Computed values

Compound, Case, Functional, Remark, Result
"stack of HfO2 (monoclinic, (010) orientation) between TiN(001) electrodes with its oxygen content raised by 3.7 atoms/nm²", added O atom (bonded to 2 Hf at 2.03 to 2.17 Å and 2 Ti at 2.07 to 2.51 Å; 2.0 Å into the monoclinic HfO2(010) from the electrode's outer plane) at interstitial O (2.0 Å into the monoclinic HfO2(010) from the electrode's outer plane) in a stack, LAK ΔSCF on r²SCAN geometries, atoms' shifts narrowly missed their lab check; one small model of the interface; includes a wider rearrangement of the stack; the oxide's binding energies are probably too high, "core-level O 1s binding energy (from the Fermi level, calibrated to one measured line) 530.14 eV"
α-cristobalite SiO2 (101) with silanol number α_OH = 4.9 nm⁻² (single silanols), "O atom (in a molecule with no bond to the surface; bonded to H and O; accepting an H bond from O, donating an H bond to O) of intact adsorbed H2O2, at a coverage of 0.61/nm²", HSE06 ΔSCF on r²SCAN+rVV10 geometries, "its lab check passed, but had no case like this; less sure, as electrons probably drifted into a level that the hole pulls down", "core-level O 1s binding energy (from the vacuum level of the adsorbate-free surface, calibrated to one measured line) 540.41 eV; core-level O 1s binding-energy shift (relative to the substrate's own line) 2.46 eV"
Ru(0001) (clean surface), "O atom (in OH; bonded to H, and to 3 Ru of the surface) of the adsorbed product of the step H2O → OH* + H* (H2O dissociates at a bond to H), at a coverage of 0.99/nm²", RPBE ΔSCF on r²SCAN+rVV10 geometries, the product may have lower forms, "core-level O 1s binding energy (from the Fermi level, calibrated to one measured line) 531.46 eV"
hydroxylated (-111) face of monoclinic-phase HfO2 bearing 2.3 terminal and 2.3 bridging OH groups per square nanometer, "O atom (in C6H18HfN3O3; bonded to H and O; donating an H bond to O) of the adsorbed product of the step O-Hf(NMe2)3* + O3 → O-Hf(NMe2)2(NMeCH2-OOOH)* (earlier: Hf(NMe2)4 binds at O-H and loses NMe2 as HNMe2), at a coverage of 0.76/nm²", r²SCAN ΔSCF on r²SCAN+rVV10 geometries, "its lab check passed, but had no case like this; the product may have lower forms; less sure, as electrons probably drifted into a level that the hole pulls down", "core-level O 1s binding energy (from the vacuum level of the adsorbate-free surface, calibrated to one measured line) 538.52 eV; core-level O 1s binding-energy shift (relative to the substrate's own line) 3.32 eV; final-state (screening) part of the O 1s shift (relative to the substrate's own line) 0.94 eV"